Simulation summary

Mo2AlTlO8 (P-3m1, trigonal) | DFT (r2SCAN) | conduction-band effective mass: 4.60 mₑ
CrCsP2Se4S3 (C2, monoclinic) | r²SCAN+rVV10 | conduction-band effective mass: 3.60 mₑ
(C4H8N10)Cl2·2H2O (P-1) | r²SCAN+rVV10 | conduction-band effective mass: 11.00 mₑ
TiAcO3Cl (C2/m, monoclinic) | DFT (r2SCAN) | conduction-band effective mass: 12.00 mₑ
ordered SnSe1.5S0.5 (Pm, monoclinic) | r²SCAN+rVV10 | conduction-band effective mass: 0.44 mₑ
HfPbSi2O7 (C2, monoclinic) | DFT (r2SCAN) | conduction-band effective mass: 1.10 mₑ
C16H14F3NO3 (P-1) | r²SCAN+rVV10 | conduction-band effective mass: 3.90 mₑ
(NH4)2C4O4 (C2/m) | r²SCAN+rVV10 | conduction-band effective mass: 2.10 mₑ
C4H12CuN2O4 (P21/c) | r²SCAN+rVV10 | conduction-band effective mass: 8.00 mₑ
C8H16N2O4 (P21) | r²SCAN+rVV10 | conduction-band effective mass: 4.60 mₑ
Cs2PdHg2H4 (I4/mmm) | DFT (r2SCAN) | conduction-band effective mass: 0.15 mₑ
CrPbLiCl6 (P-31c, trigonal) | r²SCAN+U | conduction-band effective mass: 2.70 mₑ